Computed values

According to DFT (LDA), Rh8CoNi [P2/m, No. 10] has a magnetic moment of 0.26 μB/atom.